Q: What does DFT (LDA) give for SnZnCu2Se2Te2 (C2) (uniaxial [001] strain of +2.25%)?
A: The density of states within about 0.2 eV of the Fermi level is 0.108 states/eV per atom.

Task: estimate the hybrid DFT (HSE06) result for Ag2AuTe2 (C2/m) ((010) biaxial strain, ε = -1.2%).
Answer: density of states within about 0.2 eV of the Fermi level 0.119 states/eV per atom

Task: estimate the HSE06+D3 result for C7H8Cl2O4 (C2).
Answer: theoretical band gap 5.33 eV

Q: What does PET-MAD-S 1.6 (machine-learned potential) give for AuHfF6 (Fm-3m)?
A: The formation energy is -2.76 eV/atom.

Task: estimate the r2SCAN+rVV10 result for Mo3TaS8 (Imm2).
Answer: formation energy -1.10 eV/atom

Q: What does PET-OMat-S (machine-learned potential) give for NiPd2Ti5Si8 (Pm) ((001) biaxial strain, ε = +2%)?
A: The energy relative to the unstrained cell is 7.857 meV/atom and the mean in-plane stress, positive in tension is 4.142 GPa.

Task: estimate the DFT-PBEsol result for Al4AuCo2 (Imm2).
Answer: theoretical band gap 0.00 eV

Q: What does DFT-PBEsol give for PtCd2O4 (Cmmm) (in the Ca2PtO4 lattice)?
A: The bulk modulus is 110 GPa.

Task: estimate the GW (G0W0 from r2SCAN) result for Pb4CdS4Se (R3m) (uniaxial [11-20] strain of +2.25%).
Answer: theoretical smallest direct gap 0.931 eV

Task: estimate the r2SCAN+D3(BJ) result for CH7N7O4 (Pc).
Answer: theoretical band gap 2.61 eV

Task: estimate the MVS result for AlCdCu4 (C2/m).
Answer: density of states within about 0.2 eV of the Fermi level 0.245 states/eV per atom

Task: estimate the DFT (r2SCAN) result for In3Pd2Gd (P6/mmm).
Answer: net magnetic moment 1.22 μB/atom

Task: estimate the SevenNet-0 (machine-learned potential) result for Mn2Fe4SiGe (P4/mmm).
Answer: lowest optical phonon at the zone centre (negative if imaginary) 88.54 cm⁻¹

Q: What does DFT-PBEsol give for MnTl2GeTe4 (I-42m)?
A: The elastic Debye temperature is 143.4 K.

Task: estimate the hybrid DFT (HSE06) result for VInBaF6 (P3m1) (spin spiral with a rotation angle of 120°).
Answer: net magnetic moment 0.00 μB/atom

Task: estimate the PET-OMat-S (machine-learned potential) result for SnPt8 (I4/mmm) ((110) biaxial strain, ε = -0.8%).
Answer: energy relative to the unstrained cell 0.631 meV/atom and mean in-plane stress, positive in tension -0.862 GPa